Within DFT-PBEsol, Zn on the In site (site 2 of 2) in trigonal InAl$_2$Sb$_3$ (P3m1) (16.7% Zn) is found to have a computed widest gap near the Fermi level of 0.365 eV and a computed gap between filled and empty levels of 0.000 eV.